* GeO₈Ti₃ (Cm, monoclinic), +3% biaxial strain in the (100) plane: GFN1-xTB (tight binding) (remark: doubtful: it relaxed to a cell whose proportions differ from the given one's by over 8%) hole eff. mass (directional harmonic avg.) 1.004 mₑ, E_strained − E_unstrained 12.32 meV/atom, half-trace of the in-plane stress tensor (compression negative) 6.200 GPa
* rock salt cesium fluoride (Fm3̄m, cubic), at 1 GPa: r2SCAN+rVV10 hole eff. mass (directional harmonic avg.) 1.732 mₑ
* tetragonal perovskite barium titanate, -1.5% uniaxial strain along [001]: PBEsol (remark: doubtful) hole eff. mass (directional harmonic avg.) 1.196 mₑ
* ordered W₀.₅Mo₀.₅Se₂ (P6̄m2, hexagonal), +1% biaxial strain in the (0001) plane: PBE+D3(BJ) hole eff. mass (directional harmonic avg.) 0.824 mₑ, E_strained − E_unstrained 2.617 meV/atom, half-trace of the in-plane stress tensor (compression negative) 2.184 GPa
* matlockite-type ClFSr (P4/nmm, tetragonal), +2.4% biaxial strain in the (001) plane, other dimensions held: PBEsol (remark: doubtful) hole eff. mass (directional harmonic avg.) 1.560 mₑ
* ScNbO₄ (scandium niobate) (P4̄m2, tetragonal): PBEsol (remark: doubtful) hole eff. mass (directional harmonic avg.) 1.246 mₑ
* AsAl2BN4 (Cm): SCAN hole eff. mass (directional harmonic avg.) 1.021 mₑ
* CaAl2HfO6 (P4/mmm): LAK hole eff. mass (directional harmonic avg.) 0.849 mₑ